Simulation summary

- RuRh3Co2 (No. 156), (11-20) surface, t_film = 6.6 Å: MACE-MPA-0 (machine-learned potential) surface formation energy 2.4 J/m^2
- YPt5Al2 (No. 139): optB88-vdW average DOS within approximately ±0.2 eV of the Fermi level 0.219 states/eV per atom
- TiNiAl6 (No. 12), (0 1 0) surface, t_film = 5.9 Å: r²SCAN work function φ 4.4 eV
- TaPt12Al3 (P4/mmm), neutral Ta-on-Al antisite (site 1 of 2), 32-atom cell: r2SCAN+SOC average DOS within approximately ±0.4 eV of the Fermi level 0.351 states/eV per atom